With PBEsol ΔSCF on r2SCAN+rVV10 geometries, we obtain for a surface Ta atom (bonded to 10 Ta, and to Ru of the adsorbate; 0.1 Å below the adsorbate-free surface's top heavy atom) beside reacted RuO4 (split into ORu (on Ta) and 3 × O (on Ta)) on bare Ta(110) (coverage 0.81 per nm²) (remark: its lab check passed, but had no case like this; other products may be lower) a core-level Ta 4f7/2 binding energy (from the Fermi level, calibrated to one measured line) of 21.85 eV and a core-level Ta 4f7/2 binding-energy shift (relative to the substrate's own line) of 0.28 eV.